DFT results

Q: What does rigid-ion Morse (force field) give for Ba3SnTi2O9 in P4/mmm (+1% biaxial strain in the (100) plane)?
A: The mean atomic volume is 13.4 Å^3/atom.